When one Cl2 molecule on suspended graphene with a pore of one removed hexagon (six atoms) (dissociated and chemisorbed) is calculated with r2SCAN+rVV10 (remark: one such state, which may not be the lowest), the center-of-mass height h_COM measured from the sheet midplane is 0.33 angstrom, the lateral center-of-mass offset from the defect center is 0.06 angstrom, the Bader charge of the molecule's atoms together is -0.23 e, the minimum distance between Cl of the molecule and C of the sheet is 1.71 angstrom, the Cl-Cl distance between the molecule's formerly bonded atoms is 2.871 Å and the maximum atomic displacement in the sheet is 0.53 angstrom.